Q: What does DFT-PBEsol give for Al<sub>2</sub>In<sub>4</sub>P<sub>5</sub>Sb (Pm) (-4.5% uniaxial strain along [001])?
A: The direction-averaged hole mass m<sub>h</sub> (harmonic mean) is 0.196 m_0, the elastic strain energy is 17.13 meV/atom and the uniaxial normal stress (compression negative) is -4.775 GPa.